First-principles data

## Cr3FeCo4 in No. 139, biaxial ε∥ = +3%, (001) plane
PET-OMat-S (machine-learned potential) results
energy relative to the unstrained cell: 16.35 meV/atom
mean in-plane stress, positive in tension: 7.590 GPa

## Ta3NbRu3Co in No. 38, sheared by +4.5% between the [100] and [001] axes
GGA-PBEsol results
energy relative to the unstrained cell: 5.455 meV/atom
shear stress: 2.593 GPa